Computed values

Crystal & Space group & Case & Theory & Remark & Result \\
\hline
tetragonal Sr2MnS2F2 & P-4m2 & indium substitutional on manganese (In_Mn), 1-in-4 replacement & r2SCAN & - & cell spin magnetic moment 4.074 Bohr magnetons; largest on-site spin moment 4.304 Bohr magnetons \\
titanite-type CaAlSiO4F & - & indium substitutional on silicon (In_Si), 1-in-4 replacement & LDA & - & cell spin magnetic moment 1 Bohr magnetons; largest on-site spin moment 0.381 Bohr magnetons \\
Mn3WO6 & R3 & Fe substituting for Mn (site 2 of 3), 1 in 12 & PBEsol & - & cell spin magnetic moment 19 Bohr magnetons; largest on-site spin moment 3.965 Bohr magnetons \\
KNaPdS2 & Cmc21 & neutral Na vacancy, 50-atom cell & AK13 & doubtful & cell spin magnetic moment 0.399 Bohr magnetons; largest on-site spin moment 0.076 Bohr magnetons \\
hcp Co & P63/mmc & Zr substituting for Co, 1 in 36 & PBEsol & doubtful & cell spin magnetic moment 53.3 Bohr magnetons \\
WMn4Al & F-43m & Fe substituting for Mn, 1 in 16 & r2SCAN & doubtful & cell spin magnetic moment 19.92 Bohr magnetons \\
scrutinyite-type SnO2 & - & gold substitutional on tin (Au_Sn), Au doping level: 25% & PBEsol & doubtful: the moment doesn't fit the electron count, so bands are partly filled on this k-mesh & cell spin magnetic moment 0.516 Bohr magnetons; largest on-site spin moment 0.192 Bohr magnetons \\
InGa6AlN8 & P3m1 & neutral Ga vacancy (site 2 of 6), 48-atom cell & r2SCAN+D4 & - & cell spin magnetic moment 3 Bohr magnetons; largest on-site spin moment 0.582 Bohr magnetons \\
rhombohedral CdCr2SnO6 & R3 & indium substitutional on cadmium (In_Cd), 1-in-4 replacement & AK13 & - & cell spin magnetic moment 25 Bohr magnetons; largest on-site spin moment 3.128 Bohr magnetons \\
tetragonal Ag2TlAlS4 & I-4 & zinc substitutional on silver (Zn_Ag) (site 1 of 2), 1-in-8 replacement & PBEsol & doubtful & cell spin magnetic moment 0.378 Bohr magnetons; largest on-site spin moment 0.036 Bohr magnetons \\
rhombohedral InGaZnO4 & R3m & iridium substitutional on gallium (Ir_Ga), 1-in-4 replacement & optB88-vdW & - & cell spin magnetic moment 2.031 Bohr magnetons \\
rock-salt YN & Fm-3m & Pd substituting for Y, 1 in 16 & TASK & doubtful & cell spin magnetic moment 0.480 Bohr magnetons; largest on-site spin moment 0.264 Bohr magnetons \\